DFT results

NiPS (space group P213) by r²SCAN, for the best-conducting or the mean polarisation -> lowest plasmon energy for the electric field along the most conductive direction or averaged over directions 22.16 eV
Hf2BTe MAX phase by r²SCAN, for the best-conducting or the mean polarisation -> lowest plasmon energy for the electric field along the most conductive direction or averaged over directions 18.64 eV
SrBi6Te (space group P4/mmm) by r²SCAN, for the best-conducting or the mean polarisation -> lowest plasmon energy for the electric field along the most conductive direction or averaged over directions 4.48 eV
Rb2Te7 (space group P4/m, no. 83) by r²SCAN+rVV10, for the best-conducting or the mean polarisation -> lowest plasmon energy for the electric field along the most conductive direction or averaged over directions 4.38 eV
CaTe3 (space group P4/mmm, no. 123) by r²SCAN+rVV10, for the best-conducting or the mean polarisation -> lowest plasmon energy for the electric field along the most conductive direction or averaged over directions 3.21 eV
SrPd2Al2 (space group I4/mmm) by r²SCAN, for the best-conducting or the mean polarisation (remark: above a zero of ε1 at 3.65 eV that is too damped to count) -> lowest plasmon energy for the electric field along the most conductive direction or averaged over directions 12.41 eV
Sn2TaS2 (space group R3m), wavelength: 633, thickness: 10 by PBE, for the best-conducting or the mean polarisation -> lowest plasmon energy for the electric field along the most conductive direction or averaged over directions 18.15 eV
SrPd2Tl2 (space group I4/mmm, no. 139), wavelength: 633, thickness: 10 by PBEsol, for the best-conducting or the mean polarisation -> lowest plasmon energy for the electric field along the most conductive direction or averaged over directions 9.64 eV
YGaGe (space group I41md) by r²SCAN+rVV10, for the best-conducting or the mean polarisation (remark: above a zero of ε1 at 0.21 eV that is too damped to count) -> lowest plasmon energy for the electric field along the most conductive direction or averaged over directions 15.20 eV
In2Sn2Te5 (space group P-3m1) by r²SCAN, for the best-conducting or the mean polarisation -> lowest plasmon energy for the electric field along the most conductive direction or averaged over directions 14.61 eV
Na8PdBi7Sb2 (space group P4/mmm, no. 123) by r²SCAN+rVV10, for the best-conducting or the mean polarisation -> lowest plasmon energy for the electric field along the most conductive direction or averaged over directions 3.67 eV
Ba5Ac2Nb16O40 (space group P2/m), wavelength: 555, thickness: 200 by r²SCAN, for the best-conducting or the mean polarisation (remark: above a zero of ε1 at 1.79 eV that is too damped to count) -> lowest plasmon energy for the electric field along the most conductive direction or averaged over directions 13.77 eV
Li8AlN (space group P3m1, no. 156), wavelength: 800, thickness: 10 by r²SCAN, for the best-conducting or the mean polarisation -> lowest plasmon energy for the electric field along the most conductive direction or averaged over directions 5.44 eV
RhIrO4 (space group P2_1/c, no. 14) by r²SCAN, for the best-conducting or the mean polarisation (remark: above a zero of ε1 at 1.44 eV that is too damped to count) -> lowest plasmon energy for the electric field along the most conductive direction or averaged over directions 9.96 eV
ordered PtGa0.5Al1.5 (space group P-4m2, no. 115) by r²SCAN+rVV10, for the best-conducting or the mean polarisation (remark: above a zero of ε1 at 3.05 eV that is too damped to count) -> lowest plasmon energy for the electric field along the most conductive direction or averaged over directions 17.23 eV
SrCu2Ga (space group R-3m) by r²SCAN, for the best-conducting or the mean polarisation -> lowest plasmon energy for the electric field along the most conductive direction or averaged over directions 3.21 eV
Mg2PtP (space group P6_3/mmc, no. 194), wavelength: 633, thickness: 10 by PBEsol, for the best-conducting or the mean polarisation -> lowest plasmon energy for the electric field along the most conductive direction or averaged over directions 18.17 eV
ordered Ta0.4Nb0.6 (space group I4/mmm, no. 139) by r²SCAN, for the best-conducting or the mean polarisation -> lowest plasmon energy for the electric field along the most conductive direction or averaged over directions 13.60 eV
Pt2Al (space group Pnma, no. 62) by r²SCAN+rVV10, for the best-conducting or the mean polarisation -> lowest plasmon energy for the electric field along the most conductive direction or averaged over directions 22.75 eV
Zr2CuSb3 (space group P-4m2, no. 115) by r²SCAN, for the best-conducting or the mean polarisation (remark: above a zero of ε1 at 1.24 eV that is too damped to count) -> lowest plasmon energy for the electric field along the most conductive direction or averaged over directions 16.81 eV
BaNi2Ge2 (space group I4/mmm) by r²SCAN, for the best-conducting or the mean polarisation -> lowest plasmon energy for the electric field along the most conductive direction or averaged over directions 12.17 eV
Mg5Pd4As3 (space group P-43m, no. 215) by r²SCAN, for the best-conducting or the mean polarisation -> lowest plasmon energy for the electric field along the most conductive direction or averaged over directions 2.63 eV
AgCd2NbF6 (space group P-31m, no. 162) by r²SCAN, for the best-conducting or the mean polarisation -> lowest plasmon energy for the electric field along the most conductive direction or averaged over directions 3.38 eV
Lu2BiThO4 (space group P4/mmm) by r²SCAN+rVV10, for the best-conducting or the mean polarisation -> lowest plasmon energy for the electric field along the most conductive direction or averaged over directions 2.07 eV
RuIrP (space group F-43m, no. 216), wavelength: 450, thickness: 10 by PBEsol, for the best-conducting or the mean polarisation -> lowest plasmon energy for the electric field along the most conductive direction or averaged over directions 21.55 eV
UB2C (space group R-3m, no. 166), wavelength: 633, thickness: 10 by r²SCAN, for the best-conducting or the mean polarisation (remark: above a zero of ε1 at 0.21 eV that is too damped to count) -> lowest plasmon energy for the electric field along the most conductive direction or averaged over directions 18.37 eV
CaPtN (space group P4/mmm, no. 123) by r²SCAN+rVV10, for the best-conducting or the mean polarisation -> lowest plasmon energy for the electric field along the most conductive direction or averaged over directions 4.08 eV
SrCdIn (space group Pnma) by r²SCAN, for the best-conducting or the mean polarisation -> lowest plasmon energy for the electric field along the most conductive direction or averaged over directions 9.93 eV
CaMgGa6B2 (space group P3m1, no. 156) by r²SCAN, for the best-conducting or the mean polarisation -> lowest plasmon energy for the electric field along the most conductive direction or averaged over directions 14.21 eV
Rh4GeP (space group P4/mmm, no. 123), wavelength: 960, thickness: 10 by r²SCAN, for the best-conducting or the mean polarisation -> lowest plasmon energy for the electric field along the most conductive direction or averaged over directions 21.89 eV
Ti5ZnSb3 (space group P6_3/mcm, no. 193) by r²SCAN, for the best-conducting or the mean polarisation (remark: above a zero of ε1 at 0.41 eV that is too damped to count) -> lowest plasmon energy for the electric field along the most conductive direction or averaged over directions 17.79 eV
Li2MgIn3 (space group Pmma, no. 51) by r²SCAN, for the best-conducting or the mean polarisation -> lowest plasmon energy for the electric field along the most conductive direction or averaged over directions 11.53 eV